Computed values

At the GGA-PBE level, ScGdSi in I4/mmm shows a net magnetic moment μ of 2.63 μB per atom.
At the HSEsol level, Cu2MgS2 in P-3m1 shows a net magnetic moment μ of 0.00 μB per atom.
According to r²SCAN, YCuSe2 in Pnma has a net magnetic moment μ of 0.00 μB per atom.
At the r2SCAN+U level, CoBa4O5 in Cmcm shows a net magnetic moment μ of 0.00 μB per atom.
According to r²SCAN, Fe2Mn2GeN5 in C2 has a net magnetic moment μ of 0.00 μB per atom.
At the r2SCAN+D4 level, LiAsTeS in Pm shows a net magnetic moment μ of 0.00 μB per atom.
According to HSE, β-cristobalite SiO2 in Fd-3m has a net magnetic moment μ of 0.00 μB per atom.
At the GGA-PBEsol level, A15 V3Sb shows a net magnetic moment μ of 0.00 μB per atom.